clean (111) surface of iridium, surface Ir atom (bonded to 9 Ir, and to O of the adsorbate; 0.1 Å above the adsorbate-free surface's top heavy atom; one of 3 alike) beside the adsorbed product of the step OMe* → O* + CH3* (earlier: OMe is adsorbed alone), at a coverage of 0.98/nm²; r2SCAN on r2SCAN+rVV10 geometries (remark: the product may have lower forms); Bader atomic charge q(Ir) in the electronic ground state 0.19 e; Q_Bader of Ir (final state, incl. core-hole charge) 0.03 e
amorphous In-Ga-Zn oxide (In:Ga:Zn = 2:1:3), O atom (bonded to 1 In and 3 Zn at 1.95 to 2.11 Å), defect-free, quenched sample 6; HSE06 on r2SCAN geometries (remark: such values missed their lab check; a learned potential made the glass; the sign means little, as η is near 1); NQCC C_Q for ¹⁷O -2.51 MHz
interstitial hydrogen in amorphous indium gallium tin oxide (In:Ga:Sn = 1:1:1), total charge -1, r(H–Sn)₁ = 1.71 Å, r(H–Sn)₂ = 2.07 Å, r(H···O) = 2.47 Å to the nearest O; r2SCAN (remark: a learned potential made the glass; this method's wavenumbers just missed their lab check); highest harmonic wavenumber of H 1915 cm-1; net atomic charge of H from Bader analysis -0.37 e
hydroxylated monoclinic HfO2(-111) surface (2.3 terminal OH/nm², 2.3 bridging OH/nm²), surface Hf atom (bonded to 6 O, and to O of the adsorbate; 1.8 Å below the adsorbate-free surface's top heavy atom) beside the adsorbed product of the step O-H* + O-Ti(OiPr)3* → (O)2Ti(OiPr)2* + iPrOH (earlier: Ti(OiPr)4 binds at O-H and loses OiPr as iPrOH), at a coverage of 0.76/nm²; PBEsol ΔSCF on r2SCAN+rVV10 geometries (remark: its lab check passed, but had no case like this; the product may have lower forms; less sure for a transition metal in a compound); binding energy offset of the hafnium 4f7/2 photoemission peak from the substrate's own peak 0.05 eV
ordered Ga0.75Al0.25P (space group P-43m, no. 215), N-for-P substitution, ordered compound, μ_i set to the pure elements; rev-vdW-DF2 with HSE06 band edges (remark: not checked against measurements); formation energy (E_F = E_g/2) 0.48 eV; defect charge state q (E_F at midgap) 0.00 e
bare wurtzite ZnO(10-10), ordered monolayer of the carboxylic acid C5H10O2 (R-COOH → RCOO* + H*, R = butyl, H* on a surface anion), 4.47 molecules per nm², 3 per cell; optB88-vdW on rev-vdW-DF2 geometries (remark: this kind of calculation missed its lab check; such changes were mostly too negative); Φ_coated − Φ_uncoated (step in E_vac at zero band bending) -0.61 eV
an intermediate of the gas-phase insertion AlF3 + SiHCl → Al(SiHClF)F2, singlet, with both the old and the new bonds, off the path; ωB97M-V//ωB97X-D3(BJ) (remark: not checked against measurements); ΔH(298 K) relative to separated reactants -106.6 kJ mol⁻¹
hafnon (HfSiO4), Co-for-Hf substitution, charge -2, spin 3/2, about Cs symmetry, nucleus: Hf with 8 O at 2.04 to 2.33 Å, 3.5 Å from the atom with the most spin; DD-PBE0 on HSE06 geometries; Voronoi spin population of the atom 0.001 electrons